With RPBE on r2SCAN geometries, we obtain for vacancy-mediated W diffusion in tetragonal Ru2Al3 (I4/mmm) (substitutional on the Ru site, paired with a Ru vacancy, chemical potentials limited by the elemental phases or spontaneous vacancy formation, competing compounds neglected) (remark: the same calculation in r2SCAN missed its lab check; an upper bound; diffusion in real samples may be far faster) an activation energy of diffusion with equilibrium vacancies (Ru-rich) of 5.14 eV and an activation energy of diffusion with equilibrium vacancies (Al-rich) of 3.46 eV.
With RPBE on r2SCAN geometries, we obtain for Hf migration by the vacancy mechanism in WC (P-6m2) (on W's site, paired with a vacancy of W, rich limits set by the pure elements or spontaneous vacancies, ignoring other compounds) (remark: the same calculation in r2SCAN missed its lab check; may not be converged with the cell's size; diffusion in real samples may be far faster) an activation energy of diffusion with equilibrium vacancies (W-rich) of 9.28 eV and an activation energy of diffusion with equilibrium vacancies (C-rich) of 8.87 eV.
With r2SCAN, we obtain for vacancy-mediated Hf diffusion in cubic RuAl (Pm-3m) (from Hf_Ru plus V_Ru, ground-state pair has Hf moved to the Al sublattice, rich-limit chemical potentials from the elements or vanishing vacancy formation energy, competing compounds neglected) (remark: this method missed its lab check; an upper bound; diffusion in real samples may be far faster) an activation energy of diffusion with equilibrium vacancies (Ru-rich) of 3.92 eV and an activation energy of diffusion with equilibrium vacancies (Al-rich) of 2.50 eV.
With optB86b-vdW on r2SCAN geometries, we obtain for vacancy-mediated W diffusion in orthorhombic TiSi2 (Cmcm) (replacing titanium, paired with a titanium vacancy, axes a < c < b, rich limits from the pure elements or spontaneous vacancy formation, competing compounds not considered) (remark: the same calculation in r2SCAN missed its lab check; an upper bound; diffusion in real samples may be far faster) an activation energy of diffusion with equilibrium vacancies (Ti-rich) of 7.81 eV and an activation energy of diffusion with equilibrium vacancies (Si-rich) of 6.11 eV.
Calculations on vacancy-mediated In diffusion in cubic PtAl2 (Fm-3m) (substitutional on the Al site, paired with an Al vacancy, chemical potentials limited by the elemental phases or spontaneous vacancy formation, competing compounds neglected) with RPBE on r2SCAN geometries (remark: the same calculation in r2SCAN missed its lab check; diffusion in real samples may be far faster) yield an activation energy of diffusion with equilibrium vacancies (Pt-rich) of 1.49 eV and an activation energy of diffusion with equilibrium vacancies (Al-rich) of 2.81 eV.
Calculations on vacancy-mediated Cd diffusion in hexagonal TiB2 (P6/mmm) (substitutional on the Ti site, paired with a Ti vacancy, chemical potentials limited by the elemental phases or spontaneous vacancy formation, competing compounds neglected) with r2SCAN (remark: this method missed its lab check; may not be converged with the cell's size; diffusion in real samples may be far faster) yield an activation energy of diffusion with equilibrium vacancies (Ti-rich) of 10.57 eV and an activation energy of diffusion with equilibrium vacancies (B-rich) of 7.21 eV.
With RPBE on r2SCAN geometries, we obtain for Al vacancy hopping in cubic RhAl (Pm-3m) (self-diffusion, chemical potentials bounded by the elemental phases or spontaneous vacancy formation, competing compounds not considered) (remark: the same calculation in r2SCAN missed its lab check; diffusion in real samples may be far faster) an activation energy of diffusion with equilibrium vacancies (Rh-rich) of 1.92 eV and an activation energy of diffusion with equilibrium vacancies (Al-rich) of 3.51 eV.
With r2SCAN, we obtain for vacancy-mediated Y diffusion in trigonal Ta2C (P-3m1) (substitutional on the Ta site, paired with a Ta vacancy, chemical potentials limited by the elemental phases or spontaneous vacancy formation, competing compounds neglected) (remark: this method missed its lab check; diffusion in real samples may be far faster) an activation energy of diffusion with equilibrium vacancies (Ta-rich) of 8.60 eV and an activation energy of diffusion with equilibrium vacancies (C-rich) of 7.51 eV.
Calculations on vacancy-mediated Ta diffusion in hexagonal Ti3SiC2 (P63/mmc) (initial configuration Ta on Si site plus V(Si), ground-state pair has Ta shifted to the Ti site) with RPBE on r2SCAN geometries (remark: the same calculation in r2SCAN missed its lab check; diffusion in real samples may be far faster) yield an activation energy of diffusion with equilibrium vacancies (against bulk Si) of 3.05 eV.
Calculations on vacancy-mediated Sc diffusion in cubic Ag (Fm-3m) (on the Ag sublattice, in a pair with one Ag vacancy) with RPBE on r2SCAN geometries (remark: the same calculation in r2SCAN missed its lab check on differences between solutes) yield an activation energy of diffusion with equilibrium vacancies of 1.20 eV and an activation energy of diffusion at a fixed vacancy concentration of 0.56 eV.
Calculations on vacancy-mediated Li diffusion in trigonal V2N (P-31m) (substitutional on the V site, paired with a V vacancy, chemical potentials limited by the elemental phases or spontaneous vacancy formation, competing compounds neglected) with RPBE on r2SCAN geometries (remark: the same calculation in r2SCAN missed its lab check; a structure wasn't relaxed in its final electronic state; diffusion in real samples may be far faster) yield an activation energy of diffusion with equilibrium vacancies (V-rich) of 4.89 eV and an activation energy of diffusion with equilibrium vacancies (N-rich) of 3.62 eV.
Calculations on vacancy-mediated Bi diffusion in hexagonal VN (P-6m2) (substitutional on the V site, paired with a V vacancy, chemical potentials limited by the elemental phases or spontaneous vacancy formation, competing compounds neglected) with r2SCAN (remark: this method missed its lab check; a structure wasn't relaxed in its final electronic state; diffusion in real samples may be far faster) yield an activation energy of diffusion with equilibrium vacancies (V-rich) of 6.52 eV and an activation energy of diffusion with equilibrium vacancies (N-rich) of 3.81 eV.
With optB86b-vdW on r2SCAN geometries, we obtain for Re migration by the vacancy mechanism in CuAl2 (I4/mcm) (on Al's site, paired with a vacancy of Al, rich limits set by the pure elements or spontaneous vacancies, ignoring other compounds) (remark: the same calculation in r2SCAN missed its lab check; diffusion in real samples may be far faster) an activation energy of diffusion with equilibrium vacancies (Cu-rich) of 2.13 eV and an activation energy of diffusion with equilibrium vacancies (Al-rich) of 2.37 eV.
Calculations on vacancy-mediated Pd diffusion in cubic ZrN (Fm-3m) (substitutional on the N site, paired with a N vacancy, chemical potentials limited by the elemental phases or spontaneous vacancy formation, competing compounds neglected) with RPBE on r2SCAN geometries (remark: the same calculation in r2SCAN missed its lab check; diffusion in real samples may be far faster) yield an activation energy of diffusion with equilibrium vacancies (Zr-rich) of 3.09 eV and an activation energy of diffusion with equilibrium vacancies (N-rich) of 5.06 eV.
With RPBE on r2SCAN geometries, we obtain for vacancy-mediated Ni diffusion in hexagonal NbN (P-6m2) (substitutional on the Nb site, paired with a Nb vacancy, chemical potentials limited by the elemental phases or spontaneous vacancy formation, competing compounds neglected) (remark: the same calculation in r2SCAN missed its lab check; diffusion in real samples may be far faster) an activation energy of diffusion with equilibrium vacancies (Nb-rich) of 5.07 eV and an activation energy of diffusion with equilibrium vacancies (N-rich) of 3.16 eV.
Calculations on vacancy-mediated Re diffusion in hexagonal Pd2Si (P-62m) (substitutional on the Pd site, paired with a Pd vacancy, chemical potentials limited by the elemental phases or spontaneous vacancy formation, competing compounds neglected) with r2SCAN (remark: this method missed its lab check; diffusion in real samples may be far faster) yield an activation energy of diffusion with equilibrium vacancies (Pd-rich) of 2.78 eV and an activation energy of diffusion with equilibrium vacancies (Si-rich) of 1.74 eV.
Calculations on vacancy-mediated Cd diffusion in hexagonal MoC (P-6m2) (substitutional on the C site, paired with a C vacancy, chemical potentials limited by the elemental phases or spontaneous vacancy formation, competing compounds neglected) with RPBE on r2SCAN geometries (remark: the same calculation in r2SCAN missed its lab check; an upper bound; diffusion in real samples may be far faster) yield an activation energy of diffusion with equilibrium vacancies (Mo-rich) of 3.28 eV and an activation energy of diffusion with equilibrium vacancies (C-rich) of 3.65 eV.
With optB86b-vdW on r2SCAN geometries, we obtain for Si migration by the vacancy mechanism in ZrC (Fm-3m) (on Zr's site, paired with a vacancy of Zr, rich limits set by the pure elements or spontaneous vacancies, ignoring other compounds) (remark: the same calculation in r2SCAN missed its lab check; a lower path may be missing; diffusion in real samples may be far faster) an activation energy of diffusion with equilibrium vacancies (Zr-rich) of 9.57 eV and an activation energy of diffusion with equilibrium vacancies (C-rich) of 8.39 eV.
With RPBE on r2SCAN geometries, we obtain for vacancy-mediated In diffusion in hexagonal Ti2AlC (P63/mmc) (on the Al sublattice, in a pair with one Al vacancy) (remark: the same calculation in r2SCAN missed its lab check; diffusion in real samples may be far faster) an activation energy of diffusion with equilibrium vacancies (against bulk Al) of 3.46 eV.
Calculations on vacancy-mediated Co diffusion in cubic Al (Fm-3m) (on the Al sublattice, in a pair with one Al vacancy) with PBEsol on r2SCAN geometries (remark: the same calculation in r2SCAN missed its lab check on differences between solutes) yield an activation energy of diffusion with equilibrium vacancies of 2.10 eV and an activation energy of diffusion at a fixed vacancy concentration of 1.41 eV.
Calculations on vacancy-mediated Zn diffusion in cubic RuSi (Pm-3m) (substitutional on the Ru site, paired with a Ru vacancy, chemical potentials limited by the elemental phases or spontaneous vacancy formation, competing compounds neglected) with optB86b-vdW on r2SCAN geometries (remark: the same calculation in r2SCAN missed its lab check; an upper bound; diffusion in real samples may be far faster) yield an activation energy of diffusion with equilibrium vacancies (Ru-rich) of 4.62 eV and an activation energy of diffusion with equilibrium vacancies (Si-rich) of 4.02 eV.
With r2SCAN, we obtain for vacancy-mediated Ir diffusion in hexagonal Ta2AlC (P63/mmc) (on the Al sublattice, in a pair with one Al vacancy) (remark: this method missed its lab check; diffusion in real samples may be far faster) an activation energy of diffusion with equilibrium vacancies (against bulk Al) of 3.93 eV.
With optB86b-vdW on r2SCAN geometries, we obtain for vacancy-mediated Be diffusion in hexagonal Ti2AlN (P63/mmc) (on the Al sublattice, in a pair with one Al vacancy) (remark: the same calculation in r2SCAN missed its lab check; diffusion in real samples may be far faster) an activation energy of diffusion with equilibrium vacancies (against bulk Al) of 3.92 eV.
With optB86b-vdW on r2SCAN geometries, we obtain for Sb migration by the vacancy mechanism in NbSi2 (P6222) (on Si's site, paired with a vacancy of Si, rich limits set by the pure elements or spontaneous vacancies, ignoring other compounds) (remark: the same calculation in r2SCAN missed its lab check; diffusion in real samples may be far faster) an activation energy of diffusion with equilibrium vacancies (Nb-rich) of 2.10 eV and an activation energy of diffusion with equilibrium vacancies (Si-rich) of 2.90 eV.
Calculations on vacancy-mediated Sc diffusion in trigonal Ta2N (P-31m) (substitutional on the Ta site, paired with a Ta vacancy, chemical potentials limited by the elemental phases or spontaneous vacancy formation, competing compounds neglected) with PBEsol on r2SCAN geometries (remark: the same calculation in r2SCAN missed its lab check; diffusion in real samples may be far faster) yield an activation energy of diffusion with equilibrium vacancies (Ta-rich) of 6.53 eV and an activation energy of diffusion with equilibrium vacancies (N-rich) of 4.95 eV.
Calculations on vacancy-mediated Sb diffusion in cubic HfN (Fm-3m) (substitutional on the N site, paired with a N vacancy, chemical potentials limited by the elemental phases or spontaneous vacancy formation, competing compounds neglected) with optB86b-vdW on r2SCAN geometries (remark: the same calculation in r2SCAN missed its lab check; diffusion in real samples may be far faster) yield an activation energy of diffusion with equilibrium vacancies (Hf-rich) of 2.88 eV and an activation energy of diffusion with equilibrium vacancies (N-rich) of 4.54 eV.
Calculations on Ag migration by the vacancy mechanism in ScAl (Pm-3m) (on Sc's site, paired with a vacancy of Sc, rich limits set by the pure elements or spontaneous vacancies, ignoring other compounds) with r2SCAN (remark: this method missed its lab check; the whole cell distorts, so it may depend on the cell's size; an upper bound; diffusion in real samples may be far faster) yield an activation energy of diffusion with equilibrium vacancies (Sc-rich) of 2.78 eV and an activation energy of diffusion with equilibrium vacancies (Al-rich) of 1.79 eV.
Calculations on vacancy-mediated Ca diffusion in cubic Nb (Im-3m) (on the Nb sublattice, in a pair with one Nb vacancy) with RPBE on r2SCAN geometries (remark: the same calculation in r2SCAN missed its lab check on differences between solutes) yield an activation energy of diffusion with equilibrium vacancies of 2.55 eV and an activation energy of diffusion at a fixed vacancy concentration of -0.06 eV.
Calculations on vacancy-mediated Ca diffusion in cubic CoSi2 (Fm-3m) (substitutional on the Si site, paired with a Si vacancy, chemical potentials limited by the elemental phases or spontaneous vacancy formation, competing compounds neglected) with PBEsol on r2SCAN geometries (remark: the same calculation in r2SCAN missed its lab check; an upper bound; diffusion in real samples may be far faster) yield an activation energy of diffusion with equilibrium vacancies (Co-rich) of 1.86 eV and an activation energy of diffusion with equilibrium vacancies (Si-rich) of 2.73 eV.
Calculations on vacancy-mediated In diffusion in orthorhombic TiSi (Pnma) (Si-site substitution plus Si vacancy, b < c < a cell convention, element-rich limits at the elemental phases or spontaneous vacancy onset, ignoring other compounds) with optB86b-vdW on r2SCAN geometries (remark: the same calculation in r2SCAN missed its lab check; diffusion in real samples may be far faster) yield an activation energy of diffusion with equilibrium vacancies (Ti-rich) of 4.11 eV and an activation energy of diffusion with equilibrium vacancies (Si-rich) of 5.65 eV.
Calculations on Si migration by the vacancy mechanism in Mo3Al (Pm-3n) (starting from Si on Mo's site and a vacancy of Mo, whose lowest pair has Si moved to Al's site, rich limits set by the pure elements or spontaneous vacancies, ignoring other compounds) with RPBE on r2SCAN geometries (remark: the same calculation in r2SCAN missed its lab check; an upper bound; diffusion in real samples may be far faster) yield an activation energy of diffusion with equilibrium vacancies (Mo-rich) of 4.52 eV and an activation energy of diffusion with equilibrium vacancies (Al-rich) of 4.21 eV.
Calculations on vacancy-mediated vanadium diffusion in orthorhombic Mo2C (Pbcn) (replacing molybdenum, paired with a molybdenum vacancy, axes a < c < b, rich limits from the pure elements or spontaneous vacancy formation, competing compounds not considered) with PBEsol on r2SCAN geometries (remark: the same calculation in r2SCAN missed its lab check; a structure wasn't relaxed in its final electronic state; diffusion in real samples may be far faster) yield an activation energy of diffusion with equilibrium vacancies (Mo-rich) of 5.60 eV and an activation energy of diffusion with equilibrium vacancies (C-rich) of 5.30 eV.